Simulation summary

Formula & System & Functional & Remark & Solute trapping energy at the most stable trap site relative to an interstitial site in bulk Ru, negative if trapped [eV] \\
\hline
C at the (20-21)[1-210] symmetric tilt grain boundary of hcp Ru & one solute atom per 0.72 nm² & RPBE & the same calculation in r2SCAN missed its lab check & -1.15 \\